Computed values

PBEsol predicts that orthorhombic iron diselenide (010) (14.5 Å film) (remark: doubtful) has a conduction band minimum below the vacuum level of 4.95 eV.

r2SCAN gives a sheet of ordered InTe0.5Se0.25S0.25 a conduction band minimum below the vacuum level of 4.17 eV.